compound; symmetry; theory; Ag–neighbour distance averaged over the 2 closest atoms [angstrom]
Hg4AuAg3S4; P-1, No. 2; r2SCAN meta-GGA; 2.386